First-principles data

We ran DFT-HSE06 on the La-Zn-Ga compound La6ZnGa5 [Immm, orthorhombic] (remark: doubtful: it includes the strain energy of another functional's geometry) and found that its E_f is -0.59 eV per atom.

We ran rev-vdW-DF2 on Si replacing Sb in LaNiSb (lanthanum nickel antimonide) [P6_3/mmc, hexagonal] (substitution level 1/8) and found that its electronic DOS in a window of about ±0.4 eV centered on the Fermi energy is 0.660 states/eV per atom.

When the La-Y-Pt compound LaYPt2 [Amm2, orthorhombic] is calculated with DFT-PBEsol, the bulk modulus B_0 is 103 GPa.

We ran DFT-r2SCAN on the (100) surface of HfPt3Pd4 [Immm] (9.8 Å film) and found that its electronic DOS in a window of about ±0.2 eV centered on the Fermi energy is 0.857 states/eV per atom.

When SrPd12 [Immm] is calculated with optB88-vdW, the electronic DOS in a window of about ±0.4 eV centered on the Fermi energy is 1.383 states/eV per atom.

We ran r²SCAN+D3(BJ)-ATM on the (001) facet of Y-Pt compound Y2Pt [Pnma, orthorhombic] (t_film = 17.4 Å) and found that its workfunction is 2.82 eV.

We ran SCAN+rVV10 on N replacing O (site 3 of 4) in SrLaTi2O6 (strontium lanthanum titanium oxide) [Pmn2_1, orthorhombic] (substitution level 1/24) (remark: doubtful: it includes the strain energy of another functional's geometry) and found that its substitution energy E_sub is 2.85 eV.

We ran DFT-PBEsol on the (010) facet of YScInN3 (yttrium scandium indium nitride) [Pmmn, orthorhombic] (t_film = 9.4 Å) and found that its surface energy γ is 0.98 J/m^2.

We ran SevenNet-0 (machine-learned potential) on RbH2SeI [Pmma, orthorhombic] and found that its E_f is -0.63 eV per atom.

We ran DFT-r2SCAN on O replacing S in CoSeS [P2_13, cubic] (substitution level 1/8) and found that its lattice constant a is 5.601 Å, its mean distance between the dopant and its 4 nearest neighbours is 2.265 Å and its relative variation of the volume per atom is -1.596 %.

When BaMg2S3 (barium magnesium sulfide) [Immm, orthorhombic] is calculated with HSEsol, the calculated bandgap is 2.81 eV.

We ran GAM on the Ta-W-Mo compound Ta3W2Mo4 [P-3m1, trigonal] and found that its electronic DOS in a window of about ±0.4 eV centered on the Fermi energy is 0.541 states/eV per atom.

When the (11-20) facet of ordered BaAgAs0.5Sb0.5 [P-6m2, hexagonal] (t_film = 9.4 Å) is calculated with DFT-r2SCAN, the mean distance to the closest neighbouring atom is 2.852 Å, the separation of the film's two opposite outermost atomic planes is 7.529 Å and the minimum interatomic distance is 2.566 Å.

When Pb substituting for In in Sc3Pd2In3 [P-62m] (1 in 9) is calculated with DFT-HSE06, the electronic DOS in a window of about ±0.4 eV centered on the Fermi energy is 0.457 states/eV per atom.

We ran r²SCAN+rVV10 on CeIrSb (cerium iridium antimonide) [Pnma, orthorhombic] and found that its calculated E_LUMO − E_HOMO is 0.000 eV.

We ran r²SCAN+SOC on the (11-20) facet of FrZnAs (francium zinc arsenide) [P-6m2, hexagonal] (t_film = 10.6 Å) and found that its ionization potential (IP) is 3.17 eV.

We ran DFT-r2SCAN on Ag2SbS3 [Imm2, orthorhombic] and found that its E_f is -0.19 eV per atom.

When neutral Mg on the Zn site in ordered Mg0.25Cd0.25Zn0.5O [P-42m, tetragonal] (32 atoms/cell) is calculated with DFT-HSE06, the calculated maximum gap around the Fermi energy is 2.542 eV and the calculated E_LUMO − E_HOMO is 2.542 eV.

We ran DFT-r2SCAN on the (001) facet of scheelite-type BaMoO4 (t_film = 9.5 Å) and found that its ionization potential (IP) is 7.19 eV.

When the (100) facet of Zr-Ga-Al compound ZrGa2Al [I-4m2, tetragonal] (t_film = 3.9 Å) is calculated with HISS, the calculated bandgap is 0.00 eV.

When V2Ru4GaSi [P42/mmc] is calculated with MS2 (remark: doubtful: it includes the strain energy of another functional's geometry), the E_f is -0.54 eV per atom.

When a neutral Si-site vacancy in Cs2SiH6 [Fm-3m, cubic] (36 atoms/cell) is calculated with DFT-PBEsol, the calculated maximum gap around the Fermi energy is 1.669 eV and the calculated E_LUMO − E_HOMO is 1.669 eV.

We ran DFT-r2SCAN on Si replacing Ga (next to 3 As and 1 P) in Ga3Al3PAs5 [Pmm2, orthorhombic] (substitution level 1/6) and found that its lattice constant a is 4.053 Å, its cell parameter along the b axis is 11.93 Å, its c is 5.545 Å, its mean distance between the dopant and its 4 nearest neighbours is 2.374 Å and its relative variation of the volume per atom is -0.133 %.

We ran PBEsol+D3(BJ) on Sn replacing Ge in CdGeP2 chalcopyrite (substitution level 1/8) (remark: doubtful: it includes the strain energy of another functional's geometry) and found that its substitution energy E_sub is 0.14 eV.

When a sheet of BiTeCl [P63mc] (1 layer) is calculated with DFT (LDA) (remark: doubtful), the directional harmonic mean hole mass ⟨1/m_h*⟩⁻¹ is 0.435 m_e.

We ran vdW-DF-C09 on B replacing C (site 1 of 3) in SnSi5C3Ge3 [Pmm2, orthorhombic] (substitution level 1/12) (remark: doubtful: it includes the strain energy of another functional's geometry) and found that its substitution energy E_sub is -1.07 eV.

When the (001) facet of V-Mo compound V2Mo5 [C2/m, monoclinic] (t_film = 13.6 Å) is calculated with DFT-r2SCAN, the electronic DOS in a window of about ±0.2 eV centered on the Fermi energy is 0.656 states/eV per atom.

In experiments on LiGaS2 (Pna21), the band gap is 4.15 eV. We ran SCAN+rVV10 on LiGaS2 (lithium gallium sulfide) [I-42d, tetragonal] and found that its calculated bandgap is 3.59 eV.

We ran DFT-HSE06 on the (010) surface of HgSn3SbP [P21/m] (4.0 Å film) (remark: doubtful: this k-mesh is coarse for a metal) and found that its ionization potential (IP) is 4.54 eV.

We ran rVV10 on I replacing S (next to 3 Bi) in Bi3SbS3Te3 [Cm, monoclinic] (substitution level 1/9) and found that its substitution energy E_sub is 0.01 eV.

We ran DFT-PBEsol on MoGeSi [P4/mmm, tetragonal] (remark: without LO-TO splitting) and found that its maximum zone-center phonon frequency (no LO-TO splitting) is 415 cm^-1.

We ran DFT-PBEsol on the (001) facet of Ti-Mo-Pt compound Ti3MoPt [Cmcm, orthorhombic] (t_film = 6.6 Å) and found that its surface energy γ is 2.39 J/m^2.